compound; case; functional; remark; average distance from Hf to its nearest neighbors [angstrom]; off-centre displacement of hafnium [angstrom]; net magnetisation per impurity atom [μ_B]; mean NN distance d_NN of the replaced atom (undoped host) [angstrom]
InP (F-43m) with Hf replacing 3.12% of the In atoms (6.1×10²⁰ cm⁻³); ordered neutral dopants, undoped-host lattice (r2SCAN+rVV10), site sym. -43m; r2SCAN meta-GGA; not checked against measurements; 2.507; 0.00; 0.93; 2.549